First-principles data

| formula | system | method | remark | result |
|---|---|---|---|---|
| amorphous In-Ga-Zn oxide (In:Ga:Zn = 1:4:1) | O atom (bonded to 1 In, 2 Ga and 1 Zn at 1.93 to 2.35 Å), defect-free, quenched sample 2 | HSE06 on r²SCAN geometries | such values missed their lab check; a learned potential made the glass | ¹⁷O C_Q -2.12 MHz |
| Ga2O3 (amorphous) | O atom (bonded to 3 Ga at 1.87 to 1.96 Å), pristine, quenched model 3 | r2SCAN meta-GGA | such values missed their lab check; a learned potential made the glass | ¹⁷O C_Q 4.44 MHz; EFG tensor asymmetry 0.25 |
| a-In-Zn-O (cation ratio In:Zn = 2:1) | O atom (bonded to 3 In and 1 Zn; 3.59 Å from the defect) at an O vacancy holding one H (charge +1; as H on metal; the missing O was bonded to 3 In and 1 Zn; nearest metals Zn at 2.2 Å, In at 2.2 Å, In at 2.3 Å, In at 2.3 Å and Zn at 3.4 Å) | LAK on r²SCAN geometries | such values missed their lab check; a learned potential made the glass | ¹⁷O C_Q 3.18 MHz |
| amorphous In-Ga-Zn-O (In:Ga:Zn = 4:2:3) | O atom (bonded to 2 In and 1 Ga; 2.89 Å from the defect) at interstitial H (charge +1; as a hydroxyl; nearest metals Zn at 2.4 Å, In at 2.5 Å, Zn at 2.5 Å, In at 2.6 Å and In at 2.6 Å) | HSE06 on r²SCAN geometries | such values missed their lab check; a learned potential made the glass | ¹⁷O C_Q 5.26 MHz |
| amorphous In-Ga-Zn oxide (In:Ga:Zn = 3:1:1) | O atom (bonded to 3 In; 3.16 Å from the defect) at an O vacancy holding one H (charge +1; as H on metal; the missing O was bonded to 2 In and 1 Ga; nearest metals Ga at 1.6 Å, In at 2.2 Å, In at 2.6 Å, In at 3.2 Å and In at 3.6 Å) | r2SCAN meta-GGA | such values missed their lab check; a learned potential made the glass | ¹⁷O C_Q 3.99 MHz; EFG tensor asymmetry 0.72 |
| low-density amorphous structure of InGaZnO4 at 5.24 grams per cubic centimetre | O atom (bonded to 1 In, 1 Ga and 1 Zn; 2.50 Å from the defect) at interstitial H (charge +1; as a hydroxyl; nearest metals Ga at 2.4 Å, Zn at 2.5 Å, In at 2.9 Å, Zn at 2.9 Å and Zn at 3.0 Å) | r2SCAN meta-GGA | such values missed their lab check; a learned potential made the glass; includes a lasting rearrangement of the glass | ¹⁷O C_Q 4.85 MHz; EFG tensor asymmetry 0.57 |
| amorphous In-Ga-Zn-O (In:Ga:Zn = 1:3:6) | O atom (bonded to 2 Ga and 1 Zn; 3.85 Å from the defect) at an O vacancy (charge 0; the missing O was bonded to 1 Ga and 3 Zn; nearest metals Zn at 1.5 Å, Ga at 1.5 Å, Zn at 2.0 Å, Zn at 2.3 Å and Zn at 3.4 Å) | r2SCAN meta-GGA | such values missed their lab check; a learned potential made the glass | ¹⁷O C_Q 4.90 MHz; EFG tensor asymmetry 0.46 |
| amorphous In-Zn oxide (In:Zn = 1:1) | O atom (bonded to 2 In and 2 Zn at 2.01 to 2.19 Å), defect-free, quenched sample 1 | r²SCAN with semicore states | such values missed their lab check; a learned potential made the glass | ¹⁷O C_Q 2.57 MHz |
| amorphous In-Ga-Zn-O (In:Ga:Zn = 1:3:2) | O atom (bonded to 2 Ga and 1 Zn; 2.69 Å from the defect) at an O vacancy holding one H (charge +1; as H on metal; the missing O was bonded to 1 In, 1 Ga and 1 Zn; nearest metals Zn at 1.8 Å, In at 2.2 Å, Ga at 2.7 Å, Zn at 3.3 Å and Zn at 3.7 Å) | LAK on r²SCAN geometries | such values missed their lab check; a learned potential made the glass | ¹⁷O C_Q 5.64 MHz |
| In2O3 (amorphous) | O atom (bonded to 4 In; to 3 In without the defect; 3.66 Å from the defect) at an O vacancy holding one H (charge -1; as H on metal; the missing O was bonded to 3 In; nearest metals In at 2.1 Å, In at 2.4 Å, In at 2.5 Å, In at 3.2 Å and In at 3.6 Å) | r2SCAN meta-GGA | such values missed their lab check; a learned potential made the glass; it may ionize in a larger cell; metals trap two of the electrons, and in HSE06 such forms are almost never as stable as charge +1; includes a lasting rearrangement of the glass | ¹⁷O C_Q 2.18 MHz; EFG tensor asymmetry 0.73 |
| amorphous In-Ga-Zn-O (In:Ga:Zn = 2:1:3) | O atom (bonded to 1 In, 2 Ga and 1 Zn at 1.87 to 2.31 Å), pristine, quenched model 1 | LAK on r²SCAN geometries | such values missed their lab check; a learned potential made the glass | ¹⁷O C_Q 2.03 MHz |
| a-In-Ga-O (cation ratio In:Ga = 2:1) | O atom (neighbours Ga at 1.91 Å (which has 4 O), In at 2.15 Å (4 O), In at 2.23 Å (6 O), In at 2.30 Å (5 O); 2.61 Å from the defect) at an O vacancy holding one H (charge -1; as H on metal; the missing O was bonded to 3 In and 1 Ga; nearest metals In at 1.7 Å, Ga at 2.2 Å, In at 2.2 Å, Ga at 2.5 Å and Ga at 3.5 Å) | r2SCAN meta-GGA | such values missed their lab check; a learned potential made the glass; metals trap two of the electrons, and in HSE06 such forms are almost never as stable as charge +1; the sign means little, as η is near 1 | ¹⁷O C_Q 1.75 MHz; EFG tensor asymmetry 0.98 |
| amorphous In-Zn oxide (In:Zn = 5:1) | O atom (bonded to 3 In and 1 Zn; 2.65 Å from the defect) at interstitial H (charge -1; as H on metal; nearest metals In at 1.9 Å, In at 1.9 Å, Zn at 2.8 Å, Zn at 2.9 Å and In at 3.1 Å) | HSE06 on r²SCAN geometries | such values missed their lab check; a learned potential made the glass; usually not the lowest form at this charge; includes a lasting rearrangement of the glass | ¹⁷O C_Q -2.10 MHz |
| amorphous In-Ga-Zn oxide (In:Ga:Zn = 1:1:4) | O atom (bonded to 1 Ga and 2 Zn; 2.73 Å from the defect) at interstitial H (charge +1; as a hydroxyl; nearest metals Zn at 2.3 Å, Zn at 2.4 Å, Zn at 2.4 Å, Zn at 2.6 Å and Zn at 2.7 Å) | LAK on r²SCAN geometries | such values missed their lab check; a learned potential made the glass; includes a lasting rearrangement of the glass | ¹⁷O C_Q 4.11 MHz |
| amorphous In-Ga-Zn-O (In:Ga:Zn = 1:1:2) | O atom (bonded to 2 Ga and 2 Zn; 3.09 Å from the defect) at an O vacancy holding one H (charge -1; as H on metal; the missing O was bonded to 1 In and 2 Zn; nearest metals Zn at 1.6 Å, Zn at 1.9 Å, In at 2.0 Å, Zn at 3.0 Å and Zn at 3.1 Å) | HSE06 on r²SCAN geometries | such values missed their lab check; a learned potential made the glass; it may ionize in a larger cell; metals trap two of the electrons, and in HSE06 such forms are almost never as stable as charge +1 | ¹⁷O C_Q 2.91 MHz |
| amorphous In-Ga-Zn-O (In:Ga:Zn = 2:2:1) | O atom (bonded to 1 In, 1 Ga and 1 Zn; 3.84 Å from the defect) at interstitial H (charge +1; as a hydroxyl; nearest metals Ga at 2.4 Å, In at 2.5 Å, Zn at 2.8 Å, Ga at 2.9 Å and In at 3.4 Å) | HSE06 on r²SCAN geometries | such values missed their lab check; a learned potential made the glass | ¹⁷O C_Q 4.97 MHz |
| a-Ga-Zn-O (cation ratio Ga:Zn = 1:1) | O atom (bonded to 2 Ga and 1 Zn; to 2 Ga and 2 Zn without the defect; 3.19 Å from the defect) at interstitial H (charge -1; as a hydroxyl; nearest metals Ga at 2.5 Å, Ga at 2.5 Å, Zn at 2.5 Å, Zn at 2.6 Å and Zn at 2.8 Å) | r2SCAN meta-GGA | such values missed their lab check; a learned potential made the glass; metals trap two of the electrons, and in HSE06 such forms are almost never as stable as charge +1 | ¹⁷O C_Q 4.68 MHz; EFG tensor asymmetry 0.89 |
| amorphous In-Ga-Zn-O (In:Ga:Zn = 2:1:2) | O atom (bonded to 2 In and 1 Zn; 3.39 Å from the defect) at interstitial H (charge +1; as a hydroxyl; nearest metals In at 2.6 Å, In at 2.7 Å, Zn at 2.7 Å, Zn at 2.8 Å and Zn at 3.0 Å) | r2SCAN meta-GGA | such values missed their lab check; a learned potential made the glass | ¹⁷O C_Q 4.59 MHz; EFG tensor asymmetry 0.34 |
| amorphous In-Zn oxide (In:Zn = 1:3) | O atom (bonded to 4 Zn; 3.33 Å from the defect) at an O vacancy holding one H (charge -1; as H on metal; the missing O was bonded to 1 In and 3 Zn; nearest metals Zn at 1.5 Å, Zn at 1.7 Å, Zn at 1.8 Å, Zn at 2.6 Å and Zn at 2.9 Å) | HSE06 on r²SCAN geometries | such values missed their lab check; a learned potential made the glass; metals trap two of the electrons, and in HSE06 such forms are almost never as stable as charge +1 | ¹⁷O C_Q -1.83 MHz |
| amorphous In-Ga-Zn-O (In:Ga:Zn = 5:1:3) | O atom (bonded to 4 In; 3.78 Å from the defect) at an O vacancy (charge 0; the missing O was bonded to 3 In and 1 Zn; nearest metals In at 1.7 Å, In at 1.8 Å, In at 2.7 Å, Zn at 2.7 Å and In at 3.6 Å) | r2SCAN meta-GGA | such values missed their lab check; a learned potential made the glass | ¹⁷O C_Q 4.26 MHz; EFG tensor asymmetry 0.18 |
| amorphous In-Ga-Zn-O (In:Ga:Zn = 2:1:1) | O atom (bonded to 4 In; 3.64 Å from the defect) at an O vacancy (charge 0; the missing O was bonded to 1 In and 2 Ga; nearest metals Ga at 1.6 Å, Ga at 1.6 Å, In at 2.1 Å, Zn at 3.2 Å and In at 3.2 Å) | r2SCAN meta-GGA | such values missed their lab check; a learned potential made the glass | ¹⁷O C_Q -2.50 MHz; EFG tensor asymmetry 0.20 |
| amorphous In-Ga-Zn-O (In:Ga:Zn = 1:2:1) | O atom (neighbours Ga at 1.83 Å (which has 4 O), Ga at 1.91 Å (4 O), Zn at 2.02 Å (4 O); 2.09 Å from the defect) at an O vacancy holding one H (charge +1; as H on metal; the missing O was bonded to 1 In, 2 Ga and 1 Zn; nearest metals Ga at 1.8 Å, Ga at 2.1 Å, In at 2.2 Å, Zn at 2.4 Å and Zn at 3.6 Å) | HSE06 on r²SCAN geometries | such values missed their lab check; a learned potential made the glass | ¹⁷O C_Q 6.08 MHz; EFG tensor asymmetry 0.55 |
| a-Ga-Zn-O (cation ratio Ga:Zn = 2:1) | O atom (bonded to 3 Ga at 1.84 to 1.92 Å), pristine, quenched model 1 | LAK on r²SCAN geometries | such values missed their lab check; a learned potential made the glass | ¹⁷O C_Q 5.49 MHz |
| amorphous In-Ga-Zn-O (In:Ga:Zn = 3:1:2) | O atom (bonded to 2 In and 2 Zn; 3.14 Å from the defect) at an O vacancy holding two H (charge 0; as two H on metals; the missing O was bonded to 4 In; nearest metals In at 1.9 Å, In at 2.2 Å, In at 2.4 Å, In at 2.4 Å and Ga at 3.4 Å) | r2SCAN meta-GGA | such values missed their lab check; a learned potential made the glass | ¹⁷O C_Q 2.07 MHz; EFG tensor asymmetry 0.22 |
| a-In-Ga-O (cation ratio In:Ga = 3:1) | O atom (bonded to 3 In; 3.06 Å from the defect) at an O vacancy (charge 0; the missing O was bonded to 1 In and 2 Ga; nearest metals Ga at 1.6 Å, Ga at 1.9 Å, In at 2.0 Å, Ga at 3.2 Å and In at 3.2 Å) | HSE06 on r²SCAN geometries | such values missed their lab check; a learned potential made the glass | ¹⁷O C_Q 5.68 MHz |
| amorphous In-Ga-Zn-O (In:Ga:Zn = 4:1:1) | O atom (bonded to 3 In; 2.50 Å from the defect) at interstitial H (charge -1; as a hydroxyl; nearest metals In at 2.5 Å, Zn at 2.6 Å, In at 2.7 Å, In at 2.7 Å and In at 3.0 Å) | r2SCAN meta-GGA | such values missed their lab check; a learned potential made the glass; it may ionize in a larger cell; metals trap two of the electrons, and in HSE06 such forms are almost never as stable as charge +1 | ¹⁷O C_Q 3.76 MHz; EFG tensor asymmetry 0.24 |
| a-In-Ga-O (cation ratio In:Ga = 1:1) | O atom (bonded to 3 In and 1 Ga; 2.68 Å from the defect) at interstitial H (charge +1; as a hydroxyl; nearest metals Ga at 2.3 Å, Ga at 2.3 Å, Ga at 2.5 Å, Ga at 2.9 Å and In at 3.2 Å) | r2SCAN meta-GGA | such values missed their lab check; a learned potential made the glass | ¹⁷O C_Q -2.75 MHz; EFG tensor asymmetry 0.81 |